First-principles data

Crystal & Space group & Case & Method & Remark & Result & expt. \\
\hline
rhombohedral BaCa$_2$As$_2$O$_8$ & R$\bar{3}$ & - & DFT-HSE06 & - & calculated smallest valence-to-conduction band separation at the same k-point 6.14 eV & - \\
Sr2Ni9Ge & Cmmm & (110) surface & DFT-r2SCAN & - & surface formation energy 1.45 J m-2 & - \\
orthorhombic ZrP$_2$S$_7$ & Fddd & - & r²SCAN+rVV10 & - & magnetic moment 0.00 μB/atom & - \\
monoclinic silver zinc indium selenide (AgZnInSe$_3$) & Cm & - & a search for surface states (r²SCAN) & may differ on a face or cut of like energy & calculated energy depth to which empty surface states extend into the bandgap 0.00 eV; calculated in-gap extent of occupied surface states above the bulk VBM 0.00 eV; calculated combined extension of occupied and unoccupied surface states into the gap 0.00 eV & - \\
monoclinic NiCa$_2$TeO$_6$ & P2$_1$/c & - & DFT-r2SCAN & - & V/N 11.6 Å³ per atom & - \\
Ca3MgSe4 & Cmmm & - & r²SCAN+rVV10 & - & enthalpy of formation -2.09 eV per atom & - \\
clinopyroxene calcium magnesium metasilicate & - & - & DFT-r2SCAN & - & shear modulus 74 GPa; tensile modulus 182 GPa & shear modulus 67 GPa (clinopyroxene, 298 K), Young's modulus 165 GPa (diopside, polycrystal, quasi-isotropic average) \\
hexagonal TiPdAl intermetallic & P6$_3$/mmc & - & r²SCAN+rVV10 & - & V/N 15.2 Å³ per atom & - \\